With DFT (PBEsol), we obtain for the (010) surface of Y3GaSe2 (Immm) (8.6 Å film) a surface energy of 0.8 J/m².

With DFT (PBEsol), we obtain for the (10-10) hexagonal CrRu$_{2}$ surface (P6$_{3}$/mmc) (t$_{film}$ = 7.1 Å) a surface energy of 3.1 J/m².

With PET-OMat-S (machine-learned potential), we obtain for the (110) tetragonal MnFeCoPd surface (P4mm) (t$_{film}$ = 3.8 Å) a surface energy of 1.8 J/m².

Calculations on the (11-20) rhombohedral Mg$_{2}$InN surface (R-3m) (t$_{film}$ = 6.4 Å) with TM (remark: doubtful: it includes the strain energy of another functional's geometry) yield a surface energy of 1.3 J/m².